DFT results

monoclinic MgO4Zn3(010) (space group Cm, monoclinic) (outermost layer MgO4Zn3, subsurface MgO4Zn3) was studied in DFT (r2SCAN), where its shift of the outer Mg atoms toward the vacuum, relative to the slab midplane equals -0.07 Å, its shift of the outer Zn atoms toward the vacuum, relative to the slab midplane equals -0.25 Å and its shift of the outer O atoms toward the vacuum, relative to the slab midplane equals -0.01 Å. Within DFT (r2SCAN), a (010) slab of monoclinic rhodium silicide (RhSi) (space group P21/c, monoclinic) (outermost layer RhSi, subsurface RhSi) is found to have a shift of the outer Si atoms toward the vacuum, relative to the slab midplane of -0.19 Å and a shift of the outer Rh atoms toward the vacuum, relative to the slab midplane of -0.16 Å. Within DFT (r2SCAN), trigonal N3ScY2(10-11) (space group P-3m1, trigonal) (outermost layer half a plane of Sc, subsurface N) is found to have a shift of the outer Sc atoms toward the vacuum, relative to the slab midplane of -0.30 Å. Within r2SCAN+rVV10, monoclinic Cr2Te4Ti(20-1) (space group C2/m, monoclinic) (outermost layer Te, subsurface Cr) is found to have a shift of the outer Te atoms toward the vacuum, relative to the slab midplane of 0.05 Å.